Simulation summary

* Rh2Ti2Y (I4/mmm, #139), (100) face, 8.4 Å film: TM density of states within about 0.2 eV of the Fermi level 1.338 states/eV per atom